bare TiN(100), reaction Mo(PhEt)2 → C16H19Mo* + H* (by C-H scission, on the surface's metal atoms; Mo(PhEt)2 = bis(ethylbenzene)molybdenum), 1.16 nm² cell, gas at 10 Pa
functional: transition-state theory on r2SCAN+rVV10
remark: this method missed its lab check on sticking probabilities; a structure isn't fully relaxed; assumes that the H is carried off; crowded by its periodic images
log10 of net reaction events per site per second at 150 °C, disregarding competing reactions: -0.3
log10 of net reaction events per site per second at 250 °C, disregarding competing reactions: -0.3
log10 of net reaction events per site per second at 350 °C, disregarding competing reactions: -0.5
log10 of net reaction events per site per second at 450 °C, disregarding competing reactions: -0.6

amorphous Si3N4 with 4.3 NH2 and 4.3 NH per nm², reaction [CH3O3S]* + HfCp(NMe2)3 → NMe2* + [CH3O3S]Hf(C5H5)(NMe2)2 (HfCp(NMe2)3 = (cyclopentadienyl)tris(dimethylamido)hafnium) at a full inhibitor layer of methanesulfonic acid (bound by MeSO3H + NH2* → CH3SO3* + NH3; 3.4 per nm²), less one molecule per cell,, 1.16 nm² cell, gas at 10 Pa
functional: transition-state theory on ωB97M-V//r2SCAN+rVV10
remark: not checked against measurements; a higher saddle may lie on the way; an unconfirmed saddle; its edge-sharing tetrahedra may be unusually reactive; one patch of a glass that a learned potential made; the slab has a lower form; with estimated vibrations
log10 of net reaction events per site per second at 150 °C, disregarding competing reactions: -28.8
log10 of net reaction events per site per second at 250 °C, disregarding competing reactions: -24.2
log10 of net reaction events per site per second at 350 °C, disregarding competing reactions: -21.0

amorphous SiO2 with 4.1×10¹⁴ OH/cm², reaction [C2H3O2]* + Ru(chd)(CO)3 → [C2H3O2]Ru(chd)(CO)2* + CO (Ru(chd)(CO)3 = tricarbonyl(1,3-cyclohexadiene)ruthenium) at a full inhibitor layer of acetic acid (bound by AcOH + OH* → C2H3O2* + H2O; 3.4 per nm²), in-plane cell area 1.45 nm², pressure of the gas 10 Pa
functional: transition-state theory on rev-vdW-DF2//r2SCAN+rVV10
remark: not checked against measurements; from a constrained structure, not a true saddle; one patch of a glass that a learned potential made; the slab has a lower form; with estimated vibrations
log10 of net reaction events per site per second at 150 °C, disregarding competing reactions: -14.4
log10 of net reaction events per site per second at 250 °C, disregarding competing reactions: -11.7
log10 of net reaction events per site per second at 350 °C, disregarding competing reactions: -9.9

clean NiSi(010) (Pnma setting, b the shortest axis), reaction [C4H9S]* + HfCl4 → Cl* + [C4H9S]HfCl3 at a full inhibitor layer of butanethiol (bound by BuSH → C4H9S* + H*; 4.4 per nm²), less one molecule per cell,, in-plane cell area 1.13 nm², pressure of the gas 10 Pa
functional: transition-state theory on rev-vdW-DF2//r2SCAN+rVV10
remark: not checked against measurements; from a constrained structure, not a true saddle; the reference layer relaxed to a lower form; the separated products may be too high; the slab has a lower form; with estimated vibrations
log10 of net reaction events per site per second at 150 °C, disregarding competing reactions: -5.6
log10 of net reaction events per site per second at 250 °C, disregarding competing reactions: -3.3
log10 of net reaction events per site per second at 350 °C, disregarding competing reactions: -1.8

bare Cu(110), reaction HfCl4 → HfCl3* + Cl*, 1.08 nm² cell, gas at 10 Pa
functional: transition-state theory on optB88-vdW//r2SCAN+rVV10
remark: r2SCAN+rVV10 missed its lab check on sticking probabilities; the product can fall back, so it assumes a further step that takes 1 s; the saddle may be that of another motion
log10 of net reaction events per site per second at 150 °C, disregarding competing reactions: -3.5
log10 of net reaction events per site per second at 250 °C, disregarding competing reactions: -2.6
log10 of net reaction events per site per second at 350 °C, disregarding competing reactions: -2.3
log10 of net reaction events per site per second at 450 °C, disregarding competing reactions: -3.4

bare W(110), reaction [C2H3O2]* + Mo(NMe2)4 → NMe2* + [C2H3O2]Mo(NMe2)3* (Mo(NMe2)4 = tetrakis(dimethylamido)molybdenum) at a full inhibitor layer of acetic acid (bound by AcOH → C2H3O2* + ½ H2; 7.4 per nm²), less one molecule per cell,, 1.48 nm² cell, gas at 10 Pa
functional: transition-state theory on r2SCAN+rVV10
remark: not checked against measurements; a structure isn't fully relaxed; from a constrained structure, not a true saddle; the final products' energy is unknown; with estimated vibrations
log10 of net reaction events per site per second at 150 °C, disregarding competing reactions: -75.5
log10 of net reaction events per site per second at 250 °C, disregarding competing reactions: -62.3
log10 of net reaction events per site per second at 350 °C, disregarding competing reactions: -53.2

amorphous TiO2 with 4.1×10¹⁴ OH/cm², reaction O-H* + Ru(EtCp)2 → O-Ru(EtCp)* + EtCpH (Ru(EtCp)2 = bis(ethylcyclopentadienyl)ruthenium) at a full inhibitor layer of (dimethylamino)trimethylsilane (bound by SiMe3(NMe2) + H* → SiC3H9* + C2H7N; 3.4 per nm²), less one molecule per cell,, in-plane cell area 1.46 nm², pressure of the gas 10 Pa
functional: transition-state theory on HSE06-D3(BJ)//r2SCAN+rVV10
remark: not checked against measurements; one patch of a glass that a learned potential made; with estimated vibrations
log10 of net reaction events per site per second at 150 °C, disregarding competing reactions: -17.4
log10 of net reaction events per site per second at 250 °C, disregarding competing reactions: -14.4
log10 of net reaction events per site per second at 350 °C, disregarding competing reactions: -12.4

Ru(0001) (clean surface), reaction Ru(C6H6)(chd) → Ru(chd)* + C6H6* (Ru(C6H6)(chd) = (benzene)(1,3-cyclohexadiene)ruthenium) at a full inhibitor layer of aniline (bound by aniline → C6H6N* + ½ H2; 1.9 per nm²), in-plane cell area 1.57 nm², pressure of the gas 10 Pa
functional: transition-state theory on rev-vdW-DF2//r2SCAN+rVV10
remark: not checked against measurements; a spectator ligand has slipped on or left its metal; from a constrained structure, not a true saddle; the inhibitors move aside, over an unknown barrier; the product can fall back, so it assumes a further step that takes 1 s; the top may be a constrained point on the way into the layer; with estimated vibrations
log10 of net reaction events per site per second at 150 °C, disregarding competing reactions: -5.3
log10 of net reaction events per site per second at 250 °C, disregarding competing reactions: -5.9
log10 of net reaction events per site per second at 350 °C, disregarding competing reactions: -7.3